[MEAM (force field)] Co₇Cu (C2/m, no. 12) (remark: without LO-TO splitting): highest phonon wavenumber at q = 0 (without LO–TO splitting) = 259 cm-1
[GFN1-xTB (tight binding)] TiPtS2Se2 (P-3m1) (remark: doubtful: it relaxed to a cell whose proportions differ from the given one's by over 8%; without LO-TO splitting): highest phonon wavenumber at q = 0 (without LO–TO splitting) = 279 cm-1